- LaFBr2 (space group R3m): HSE06+BSE (remark: doubtful) lowest direct exciton binding energy 1.046 eV, lowest bright exciton energy 4.120 eV, refractive index at 589 nm including excitonic effects 2.038
- FeAuSb4 (space group P2/m), +3% biaxial strain in the (001) plane, other dimensions held: PBEsol+DMFT theoretical energy band gap 0.00 eV